DFT results

Calculations on ZrGe2 (P6_222, #180) with GGA-PBEsol yield a DOS near EF (about ±0.2 eV) of 0.419 states/eV per atom. Calculations on In7Te (Fm-3m, #225) (under uniaxial strain of +1.5% in the [110] direction) with PBEsol+D3(BJ) (remark: doubtful: the k-mesh, or the interpolation on it, may be too coarse) yield a DOS near EF (about ±0.2 eV) of 0.392 states/eV per atom. With BLYP, we obtain for BaScCoO6 (P312, #149) (at the lattice parameters of BaScIrO6) a DOS near EF (about ±0.2 eV) of 0.676 states/eV per atom, a spin polarization ratio near the Fermi energy of -99.96 % and a maximum local spin moment of 1.427 μ_B. Calculations on CSi4 (Imm2, #44) with GGA-PBEsol (remark: doubtful: the k-mesh, or the interpolation on it, may be too coarse) yield a DOS near EF (about ±0.2 eV) of 0.072 states/eV per atom. Calculations on Ni3Te4 (R-3m, #166) (under 20 GPa pressure) with r²SCAN-L yield a DOS near EF (about ±0.2 eV) of 0.613 states/eV per atom. Calculations on CaNi2Sb2 (I4/mmm, #139) (at the lattice parameters of SrNi2Sb2) with r²SCAN+SOC yield a DOS near EF (about ±0.2 eV) of 0.466 states/eV per atom. Calculations on B2 CoSi with r²SCAN yield a DOS near EF (about ±0.2 eV) of 0.516 states/eV per atom, a mean Fermi velocity ⟨vF⟩ of 2.563 10⁵ m/s, a spin polarization ratio near the Fermi energy of -65.46 % and a maximum local spin moment of 0.943 μ_B. Calculations on Ir2CoNiAl4 (P4/mmm, #123) with LDA yield a DOS near EF (about ±0.2 eV) of 0.394 states/eV per atom. With GGA-PBEsol, we obtain for Sn2Zn3Se3Te2 (R-3m) a DOS near EF (about ±0.2 eV) of 0.203 states/eV per atom. Calculations on CaCrH6 (R-3, #148) with r²SCAN+SOC yield a DOS near EF (about ±0.2 eV) of 0.128 states/eV per atom, a maximum local spin moment of 2.932 μ_B and a largest single-atom μ_orb (magnitude) of 0.010 μ_B. With HSE, we obtain for La5Ga4 (C2/m, #12) a DOS near EF (about ±0.2 eV) of 0.587 states/eV per atom. Calculations on LaCa6 (R-3, #148) with HSE yield a DOS near EF (about ±0.2 eV) of 1.209 states/eV per atom. With HSE, we obtain for SrNbPS2 (P4/mmm, #123) a DOS near EF (about ±0.2 eV) of 0.219 states/eV per atom. Calculations on TaIrCoCu (F-43m, #216) with HSE yield a DOS near EF (about ±0.2 eV) of 0.089 states/eV per atom. Calculations on V3Mo4 (I4/mmm, #139) with GGA-PBEsol yield a DOS near EF (about ±0.2 eV) of 0.607 states/eV per atom. With HSE12s, we obtain for VMo5N3 (P3m1, #156) a DOS near EF (about ±0.2 eV) of 0.405 states/eV per atom. Calculations on ordered ScP0.8Sb0.2 (R-3m, #166) (at the lattice parameters of Y5P4Sb) with MGGAC yield a DOS near EF (about ±0.2 eV) of 0.178 states/eV per atom. Calculations on La4Tl2O (I4/mmm) with mBEEF yield a DOS near EF (about ±0.2 eV) of 0.522 states/eV per atom. With LDA, we obtain for FePt4Ni2Pd (Pm, #6) (at the lattice parameters of FeCo4Ni2Pd) a DOS near EF (about ±0.2 eV) of 1.185 states/eV per atom, a spin polarization ratio near the Fermi energy of -16.54 % and a maximum local spin moment of 2.364 μ_B. With GGA-PBEsol, we obtain for beta-Cr2N (under uniaxial strain of +2% in the [1-100] direction) a DOS near EF (about ±0.2 eV) of 1.015 states/eV per atom, an E_strain of 3.879 meV atom⁻¹ and a σ_uniaxial (tensile > 0) of 7.056 GPa. With GGA-PBEsol, we obtain for Pt3Se (Cmcm, #63) (under 8 GPa pressure) a DOS near EF (about ±0.2 eV) of 0.712 states/eV per atom. With vdW-DF2, we obtain for MgAuP (P6_3/mmc, #194) a DOS near EF (about ±0.2 eV) of 0.259 states/eV per atom. With GGA-PBEsol, we obtain for Y2Nb3FeGe4 (C222, #21) (at the lattice parameters of Y2TaNb3Ge4) a DOS near EF (about ±0.2 eV) of 0.541 states/eV per atom, a spin polarization ratio near the Fermi energy of 26.14 % and a maximum local spin moment of 2.262 μ_B. With r²SCAN, we obtain for Co4Ni5Pt (Amm2, #38) a DOS near EF (about ±0.2 eV) of 0.787 states/eV per atom, a spin polarization ratio near the Fermi energy of -63.38 % and a maximum local spin moment of 2.018 μ_B. Calculations on WAl8 (I4/mmm, #139) with HSEsol yield a DOS near EF (about ±0.2 eV) of 0.415 states/eV per atom. With LDA, we obtain for Sc4SnPTe2 (P2/m) a DOS near EF (about ±0.2 eV) of 0.419 states/eV per atom. With r²SCAN, we obtain for Cr2CdC (R3m, #160) (at the lattice parameters of Cr2AlC) a DOS near EF (about ±0.2 eV) of 0.915 states/eV per atom, a mean Fermi velocity ⟨vF⟩ of 2.364 10⁵ m/s, a Hill-averaged shear modulus GH of 143.5 GPa, a Young's modulus E in the Hill approximation of 369.1 GPa, an elastic constant C11 of 479.8 GPa and an elastic constant C12 of 165.9 GPa. With GGA-PBEsol, we obtain for WTi2Si3 (Amm2, #38) a DOS near EF (about ±0.2 eV) of 0.467 states/eV per atom. With LDA, we obtain for Hf3In2 (R-3m, #166) (under 2 GPa pressure) a DOS near EF (about ±0.2 eV) of 0.944 states/eV per atom. Calculations on Pt2Ni3B2 (C2/m) (at 4.5 GPa) with OFR2 yield a DOS near EF (about ±0.2 eV) of 0.482 states/eV per atom. Calculations on IrN (F-43m) with rSCAN yield a DOS near EF (about ±0.2 eV) of 0.598 states/eV per atom and a mean Fermi velocity ⟨vF⟩ of 5.761 10⁵ m/s. Calculations on ScCu2Ga4 (I4/mmm, #139) (under 8 GPa pressure) with r²SCAN yield a DOS near EF (about ±0.2 eV) of 0.360 states/eV per atom.